First-principles data

crystal & symmetry & case & functional & result \\
\hline
trigonal Ba$_3$OS$_2$ & P$\bar{3}$m1 & +2.4% [1$\bar{1}$00] uniaxial strain & DFT (r2SCAN) & strain energy 2.225 meV/atom; uniaxial stress σ (positive in tension) 1.017 GPa \\
Cd5Hg3S8 & P3m1 & -2% biaxial strain in the (0001) plane & DFT (r2SCAN) & strain energy 5.910 meV/atom; average in-plane stress (σ$_{xx}$ + σ$_{yy}$)/2 (tensile > 0) -1.855 GPa \\
rhombohedral AlGa$_3$P$_4$ & R3m & -1.6% [0001] uniaxial strain & GFN1-xTB (tight binding) & strain energy 2.168 meV/atom; uniaxial stress σ (positive in tension) -1.971 GPa \\
monoclinic ZnCu$_2$SiS$_2$Te$_2$ & C2 & +1.5% (001) biaxial strain, out-of-plane dimension fixed & vdW-DF-cx & strain energy 4.573 meV/atom; average in-plane stress (σ$_{xx}$ + σ$_{yy}$)/2 (tensile > 0) 2.091 GPa \\
monoclinic SnPbZnMgS$_4$ & P2/m & +1.2% [010] uniaxial strain & CHGNet 0.3.0 (machine-learned potential) & strain energy 0.307 meV/atom; uniaxial stress σ (positive in tension) 0.360 GPa \\
trigonal Zn$_4$Hg$_2$S$_3$Se$_3$ & P3m1 & uniaxial [0001] strain of +2%, laterally clamped & DFT (r2SCAN) & strain energy 3.420 meV/atom; uniaxial stress σ (positive in tension) 2.333 GPa \\
Hg4SSeTe2 & I-42m, No. 121 & +2.4% strain along [110], no Poisson relaxation & DFT (r2SCAN) & strain energy 3.838 meV/atom; uniaxial stress σ (positive in tension) 1.610 GPa \\
Al3PAs2 & Imm2 & -1.5% biaxial strain in the (001) plane & GFN1-xTB (tight binding) & strain energy 2.784 meV/atom; average in-plane stress (σ$_{xx}$ + σ$_{yy}$)/2 (tensile > 0) -1.413 GPa \\
triclinic Ag$_2$BeGeTe$_3$Se & P1 & under biaxial strain of +1.5% in the (001) plane & DFT-PBEsol & strain energy 2.021 meV/atom; average in-plane stress (σ$_{xx}$ + σ$_{yy}$)/2 (tensile > 0) 0.806 GPa \\
β-TeO$_3$ & - & +3% [0001] uniaxial strain & OFR2 & strain energy 6.242 meV/atom; uniaxial stress σ (positive in tension) 5.877 GPa \\
rhombohedral Ga$_5$In$_3$P$_2$As$_6$ & R3m & under biaxial strain of +1.6% in the (0001) plane & DFT (r2SCAN) & strain energy 5.487 meV/atom; average in-plane stress (σ$_{xx}$ + σ$_{yy}$)/2 (tensile > 0) 2.206 GPa \\
tetragonal SnGe$_3$Si$_6$ & I$\bar{4}$m2 & -3% [110] uniaxial strain & DFT (r2SCAN) & strain energy 6.951 meV/atom; uniaxial stress σ (positive in tension) -3.270 GPa \\
Sn6Si3Ge & R3m & +1% uniaxial strain along [11-20] & DFT (r2SCAN) & strain energy 0.643 meV/atom; uniaxial stress σ (positive in tension) 0.796 GPa \\
zinc-blende CdSe & F-43m & +3% uniaxial strain along [111] & DFT (r2SCAN) & strain energy 4.610 meV/atom; uniaxial stress σ (positive in tension) 1.841 GPa \\
rutile SnO$_2$ & - & +0.8% [110] uniaxial strain & PET-OMat-S (machine-learned potential) & strain energy 0.734 meV/atom; uniaxial stress σ (positive in tension) 2.316 GPa \\
trigonal Al$_3$ScN$_4$ & P3m1 & under biaxial strain of +1% in the (0001) plane & DFT (LDA) & strain energy 2.293 meV/atom; average in-plane stress (σ$_{xx}$ + σ$_{yy}$)/2 (tensile > 0) 3.338 GPa \\